Computed values

Formula	Functional	Remark	ΔH_rxn at 298 K [kJ mol⁻¹]	Gibbs free energy of reaction at 298 K and 1 bar [kJ mol⁻¹]	Gibbs free energy of reaction at 500 K and 1 bar [kJ mol⁻¹]	Gibbs free energy of reaction at 700 K and 1 bar [kJ mol⁻¹]
gas-phase reaction CrO2Et2 → CrO2HEt + C2H4	ωB97M-V//PBE0-D3(BJ)	not checked against measurements	120.3	77	46	16